Simulation summary

Ta4CO (C2/m) | DFT-PBEsol | density of states within about 0.2 eV of the Fermi level 0.448 states/eV per atom | shear modulus (Hill average) 92.51 GPa | Young's modulus (Hill average) 248.6 GPa | Poisson's ratio (Hill average) 0.343 | longitudinal speed of sound in a polycrystal 5.008 km/s | transverse speed of sound in a polycrystal 2.446 km/s
TaWMo2Si8 (Pmmm) | HSEsol | computed band gap 0.00 eV
WRu3 (Pmmn) | DFT (LDA) | density of states within about 0.2 eV of the Fermi level 0.985 states/eV per atom
ordered ZnS0.2Se0.6Te0.2 (R3m) | PET-MAD-S 1.6 (machine-learned potential) (remark: without LO-TO splitting) | highest zone-center phonon 315 cm⁻¹